First-principles data

rhombohedral Ti₂SbS in R3m, neutral Sb vacancy, calculated in a cell of 52 atoms | HSE12 | density of states within about 0.4 eV of the Fermi level: 0.436 states/eV per atom